{"formula": "Si5C", "sg": "P2/m, monoclinic", "case": "gallium-on-silicon substitution (site 3 of 5), on 1 of 20 sublattice sites", "xc": "vdW-DF2", "remark": "doubtful: it includes the strain energy of another functional's geometry", "substitutional energy [eV]": 0.8}
{"formula": "Zn3Si3WO12", "sg": "R3, rhombohedral", "case": "lithium-on-zinc substitution, on 1 of 6 sublattice sites", "xc": "OFR2", "remark": "doubtful: it includes the strain energy of another functional's geometry", "substitutional energy [eV]": 0.6}
{"formula": "alpha-GeS", "case": "antimony-on-germanium substitution, on 1 of 16 sublattice sites", "xc": "r2SCAN+rVV10", "remark": "doubtful", "substitutional energy [eV]": 1.0}
{"formula": "Ca2PtPd", "sg": "P4/mmm, tetragonal", "case": "silver-on-palladium substitution, on 1 of 8 sublattice sites", "xc": "DFT (PBEsol)", "substitutional energy [eV]": 0.5}
{"formula": "MgCd5S6", "sg": "P3m1, trigonal", "case": "selenium-on-sulfur substitution (site 2 of 6), on 1 of 18 sublattice sites", "xc": "DFT (r2SCAN)", "substitutional energy [eV]": 0.2}
{"formula": "La2Pd4Ga3Al", "sg": "C222, orthorhombic", "case": "nickel-on-palladium substitution (site 1 of 3), on 1 of 12 sublattice sites", "xc": "MACE-MPA-0 (machine-learned potential)", "remark": "doubtful", "substitutional energy [eV]": 0.7}
{"formula": "2H-AgAlO2", "case": "thallium-on-aluminum substitution, on 1 of 8 sublattice sites", "xc": "AM05", "remark": "doubtful: it includes the strain energy of another functional's geometry", "substitutional energy [eV]": 7.9}
{"formula": "Ag2GaSnSe4", "sg": "I-4, tetragonal", "case": "lithium-on-silver substitution (site 1 of 2), on 1 of 10 sublattice sites", "xc": "optB86b-vdW", "remark": "doubtful: it includes the strain energy of another functional's geometry", "substitutional energy [eV]": -1.9}
{"formula": "MgLa4Ru", "sg": "F-43m, cubic", "case": "platinum-on-ruthenium substitution, on 1 of 4 sublattice sites", "xc": "DFT (PBEsol)", "substitutional energy [eV]": -1.5}
{"formula": "MoVSe2Te2", "sg": "P3m1, trigonal", "case": "antimony-on-molybdenum substitution, on 1 of 4 sublattice sites", "xc": "DFT (PBEsol)", "remark": "doubtful: it includes the strain energy of another functional's geometry", "substitutional energy [eV]": 3.7}
{"formula": "SrCa2Mg9", "sg": "R-3m, rhombohedral", "case": "yttrium-on-calcium substitution, on 1 of 8 sublattice sites", "xc": "PET-OMat-S (machine-learned potential)", "substitutional energy [eV]": 0.1}
{"formula": "β-ZnP2", "sg": "P21/c, monoclinic", "case": "bismuth-on-zinc substitution (site 1 of 2), on 1 of 16 sublattice sites", "xc": "r2SCAN+rVV10", "substitutional energy [eV]": 3.8}